Computed values

When RhCu9Al8 (space group P2/c) is calculated with r²SCAN, the formation energy per atom is -0.33 eV/atom.

When OsSbS (space group P2₁) is calculated with r²SCAN+rVV10, the average volume per atom is 18.5 Å³/atom.

We ran r²SCAN on HoBeGe (space group P63/mmc) and found that its average vacancy-set energy is 2.46 eV.

When Cr₅O₁₂ (space group P2₁3) is calculated with r²SCAN+U, the net magnetic moment μ is 0.00 μB/atom.

We ran HSE on AlAuHf (space group F-43m) and found that its computed lowest direct bandgap is 1.13 eV and its computed band gap including spin-orbit coupling is 0.87 eV.

When CuMg30AlO32 (space group P4/mmm) is calculated with HSE, the density is 3.73 g/cc and the decomposition energy ΔE_d (compound minus competing phases) is 22 meV/atom.

We ran r²SCAN on the (201) surface of La3Tl2 (space group P4/mbm) (remark: on (201), next to La) and found that its CH₄ dissociation barrier starting from the gas-phase molecule at the r2SCAN level is 0.56 eV, its energy barrier for CH₄ dissociation from the molecularly adsorbed state (r²SCAN) is 0.77 eV, its r2SCAN saddle-point energy for CH₄ dissociation is 0.56 eV and its r2SCAN energy of CH₄ fragments coadsorbed on neighboring sites is -1.09 eV.

We ran r²SCAN+rVV10 on InPdTe₄ (space group C2/c) and found that its area-normalized exfoliation energy is 34.7 meV Å⁻² and its E_exf (no vdW term) is 18.4 meV Å⁻².

We ran r²SCAN on Hf₃SiO₈ (space group I-42m) and found that its (001) surface energy (lowest-energy termination) is 1.36 J/m².

When CdAuZr (space group Pnma) is calculated with r²SCAN, the density is 11.00 g/cc, the cohesive energy of the solid is 3.73 eV/atom and the Fermi-level density of states is 0.52 per eV per atom.

We ran HSE on AgHBrF (space group Cmc2₁) and found that its computed lowest direct bandgap is 2.98 eV and its computed band gap including spin-orbit coupling is 2.90 eV.

When ZnSbO₃F (space group Cm) is calculated with r²SCAN+rVV10, the bulk modulus B is 178 GPa.

When the (0001) surface of Be₁₂BC₇ (space group R-3) is calculated with r²SCAN (remark: perhaps lowered by a distortion), the surface energy γ is 0.97 J/m².

When the (116) surface of BeGeAs₂ (space group I-42d) is calculated with r²SCAN, the surface energy γ is 1.00 J/m².

When the (010) surface of orthorhombic Y₃Ge₅ is calculated with r²SCAN, the vacuum work function is 3.96 eV.

When Pa₃LiO₈ (space group Pm-3m) is calculated with r²SCAN, the density is 9.13 g/cc, the decomposition energy ΔE_d (compound minus competing phases) is -30 meV/atom and the cohesive energy of the solid is 7.32 eV/atom.

We ran r²SCAN+U ΔSCF, scaled to measurement on AcCa₂PBr₄ (space group P3m1) and found that its estimated energy of the first Ce³⁺ 4f–5d absorption band is 2.40 eV.

When Ag₆As₄O₁₃F (space group Cm) is calculated with r²SCAN, the average volume per atom is 15.8 Å³/atom.

When Ag8Ru8O27 (space group P1) is calculated with r²SCAN, the density is 6.92 g/cc, the decomposition energy ΔE_d (compound minus competing phases) is 16 meV/atom, the cohesive energy of the solid is 4.22 eV/atom and the Fermi-level density of states is 0.22 per eV per atom.

When the (0001) surface of PtTe (space group R-3m) is calculated with r²SCAN+rVV10, the vacuum work function is 4.77 eV.

When BaNa₂GeTe₄ (space group I-42m) is calculated with GGA-PBEsol, the density is 4.64 g/cc and the decomposition energy ΔE_d (compound minus competing phases) is 33 meV/atom.

We ran r²SCAN on the (01-18) surface of PaSc₂KS₄ (space group R-3m) and found that its vacuum work function is 2.72 eV.

We ran r²SCAN on Zr₃Sc₄CsN₈ (space group R-3m) and found that its density is 5.57 g/cc, its decomposition energy ΔE_d (compound minus competing phases) is 27 meV/atom, its cohesive energy of the solid is 6.38 eV/atom and its Fermi-level density of states is 0.08 per eV per atom.

We ran r²SCAN0 on Ba24HgHf5O36 (space group P-3) and found that its computed energy band gap is 2.86 eV.

When Al₂Ga₂Zn₁₅HgS₁₆Cl₁₂ (space group P-4) is calculated with HSE, the computed energy band gap is 3.16 eV.

We ran r²SCAN on Al₂SrC₂ (space group P6₃/mmc) and found that its density is 3.91 g/cc, its decomposition energy ΔE_d (compound minus competing phases) is -1 meV/atom and its cohesive energy of the solid is 5.06 eV/atom.

When the (011) surface of VW (space group Imma) is calculated with r²SCAN, the surface energy γ is 3.32 J/m².

We ran r²SCANh on Ca16AuTi15O48 (space group P1) (remark: the magnetic order is undecided) and found that its site magnetic moment (max.) is 0.37 Bohr magnetons and its magnetic polarization J is 0.01 T.

We ran r²SCAN on Pt₃Mg₂O₈ (space group P4₃32) and found that its net magnetic moment μ is 0.00 μB/atom.

We ran r²SCAN+D4 on Mo₆HfS₁₄Br₆Cl₆ (space group R-3m) and found that its formation energy per atom is -0.97 eV/atom.

We ran r²SCAN+rVV10 on KBaBiB₂O₆ (space group C2/m) and found that its density is 5.34 g/cc, its decomposition energy ΔE_d (compound minus competing phases) is 33 meV/atom and its cohesive energy of the solid is 5.63 eV/atom.

When PrSiC₆ (space group P6/mmm) is calculated with r²SCAN+D4, the average volume per atom is 12.0 Å³/atom.